Computed values

compound; case; theory; remark; result
amorphous SiO2 with 4.1 OH per nm²; "reaction PhCOOH → C7H5O2* + H* (by O-H scission, opening one of the surface's Si-O bonds; PhCOOH = benzoic acid), 1.45 nm² cell"; r2SCAN+rVV10; "not checked against measurements; one patch of a glass that a learned potential made; the slab has a lower form"; reaction energy (from the separated reactants to the adsorbed products) -0.59 eV
surface reaction SiCl3OC(CH3)(CHC(CH3)(O))(ads) → acac(ads) + SiCl3(ads) on MnP-type RhSi(011) with Si termination (lattice parameters b < a < c); acac: acetylacetonate; rev-vdW-DF2; "not checked against measurements; a lower, chelated state may have been missed"; reaction energy (each species adsorbed separately) -0.36 eV
the reaction Ru(CH2CHCHCH2)(PhEt)* → Ru(CH2CHCHCH)(PhEt)* + H* on Ru(10-15); PhEt: ethylbenzene; rev-vdW-DF2; this method puts whole depositions too far uphill; reaction energy (each species adsorbed separately) -1.65 eV
the reaction NH3* → NH2* + H* on Mo(110) precovered with 1.7 PhEt per nm²; 1.75 nm² cell, PhEt: ethylbenzene; r2SCAN+rVV10//rev-vdW-DF2; "not checked against measurements; the search may have missed a lower arrangement of the layer"; reaction energy (each species adsorbed separately) -1.07 eV
CHC(C)NCHC* → CCHNCC* + CH* on Ni(111); -; rev-vdW-DF2; not checked against measurements; reaction energy (each species adsorbed separately) -0.17 eV
amorphous phase of HfO2; reaction Hf-O + NH3 → Hf-NH2 + H-O of one molecule with one Hf-O bond, lowest of all such bonds tested; r2SCAN+rVV10; "this method missed its lab check on reaction energies; a learned potential made the glass; the search is unsure in glasses with a metal; the attacked bond doesn't fully break"; reaction energy (from the free gas and the empty glass, negative if favourable) -0.46 eV
reaction Ir(EtCp)* + H* → Ir* + EtCpH* on Ir(211); EtCpH: 1-ethylcyclopentadiene; RPBE//rev-vdW-DF2; this method puts whole depositions too far uphill; reaction energy (each species adsorbed separately) 0.25 eV
reaction Si(CH3)(N(C(CH3)(NCH(CH3)2))(CH(CH3)2))* → SiN(C(CH3)(NCH(CH3)2))(CH(CH3)2)* + CH3* on Cu(111); -; optB88-vdW//rev-vdW-DF2; not checked against measurements; reaction energy (each species adsorbed separately) 0.77 eV
elementary step MoO(NH)Cl2* + H* → MoO(NH)Cl* + HCl* on β-Mo2N(001) with mixed Mo/N termination; -; r2SCAN+rVV10//rev-vdW-DF2; this method puts whole depositions too far uphill; reaction energy (each species adsorbed separately) 2.47 eV
decomposition of adsorbed SiH2 to adsorbed SiH and adsorbed H on silicon-terminated TiSi(210) (indexed with b < c < a); -; r2SCAN+rVV10//rev-vdW-DF2; not checked against measurements; reaction energy (each species adsorbed separately) 0.31 eV
Co(CH2CHCH2)(CO)3* → Co(CH2CHCH2)(CO)2* + CO* on Si-terminated CoSi2(111); -; rev-vdW-DF2; "this method puts whole depositions too far uphill; an adsorbed state has a lower form, perhaps behind a barrier"; reaction energy (each species adsorbed separately) -1.67 eV
the reaction SiN(C(CH3)(NCH3))(CH3)* → Me-amd* + Si* on Ni/Si-terminated NiSi(111); Me-amd: N,N'-dimethylacetamidinate; r2SCAN+rVV10//rev-vdW-DF2; not checked against measurements; reaction energy (each species adsorbed separately) -0.33 eV
CCHCCHCHCHCO* → CHCHCHCCHC* + CO* on Rh(111); -; optB88-vdW//rev-vdW-DF2; not checked against measurements; reaction energy (each species adsorbed separately) -0.41 eV
β-Si3N4(0001) with 6.0 OH and 6.0 NH per nm²; "etch step (*N)2SiF2 + H2O(g) → (*N)SiF2(OH) + *NH (H2O breaking the Si-N back bond; once the site has reacted with 1 HF; the site also has a dative bond to *NH2), 1.50 nm² cell"; HSE06-D3(BJ)//r2SCAN+rVV10; "not checked against measurements; other bonds change too; the surface is metastable, as it has a lower form"; reaction energy (from the separated reactants to the product, at the best site found) -1.32 eV
the reaction Ta((CH3)3CNH2)(NH)* → Ta(NH)* + (CH3)3CNH2* on N-terminated ε-TaN(10-11); -; r2SCAN+rVV10//rev-vdW-DF2; this method puts whole depositions too far uphill; reaction energy (each species adsorbed separately) -0.17 eV
H/Si(100)-(2×1) at one H per dimer atom; "reaction Si-H* + Ru(dmpd)2 → Si-Ru(dmpd)* + Hdmpd (with further changes of bonds; Ru(dmpd)2 = bis(2,4-dimethylpentadienyl)ruthenium), slab cell with a surface area of 1.18 nm²"; HSE06-D3(BJ)//r2SCAN+rVV10; not checked against measurements; reaction energy (from the separated reactants to the adsorbed products) -0.82 eV
reaction Ti(HN(CH3)2)(N(CH3)2)N* → Ti(N(CH3)2)N* + HN(CH3)2* on N/Ti-terminated TiN(100); -; RPBE//rev-vdW-DF2; this method puts whole depositions too far uphill; reaction energy (each species adsorbed separately) 0.68 eV
the reaction Ta(CH3CH(CH2)CH3)F4* → Ta(CH3C(CH2)CH3)F4* + H* on Al-terminated Al3Ta(110); -; r2SCAN+rVV10//rev-vdW-DF2; this method puts whole depositions too far uphill; reaction energy (each species adsorbed separately) 0.54 eV
Al2O3(0001) (α phase, clean surface); "etch step *OH + *OH → *O + H2O(g) (H2O forming from OH and a neighbouring OH; once the site has reacted with 2 HBr), 1.37 nm² slab model"; RPBE//r2SCAN+rVV10; "not checked against measurements; the initial surface may have a lower form"; reaction energy (to the separated products) 1.60 eV
scission of N(CH3)3* into CH3N(CH2)CH3* and H* on the (100) face of the δ phase of Ni2Si terminated by Ni (axes b < a < c); -; rev-vdW-DF2; not checked against measurements; reaction energy (each species adsorbed separately) 0.50 eV
decomposition of surface-bound Al(CH3)F2 to surface-bound Al(CH3)F and fluorine adatom on W(110); -; RPBE//rev-vdW-DF2; this method puts whole depositions too far uphill; reaction energy (each species adsorbed separately) 0.52 eV
the reaction Al(CH3CH(CH2)CH3)2Cl* → Al(CH3CH(CH2)CH3)Cl* + CH3CH(CH2)CH3* on Al-terminated θ-CuAl2(001); -; RPBE//rev-vdW-DF2; this method puts whole depositions too far uphill; reaction energy (each species adsorbed separately) -0.31 eV
SiH3Br(ads) → SiH2Br(ads) + H(ads) on Si-terminated Mo5Si3(110); -; rev-vdW-DF2; not checked against measurements; reaction energy (each species adsorbed separately) -0.75 eV
Si2H6* dissociation to 2 SiH3* on the Si termination of NbSi2(10-12); -; r2SCAN+rVV10//rev-vdW-DF2; not checked against measurements; reaction energy (each species adsorbed separately) -1.08 eV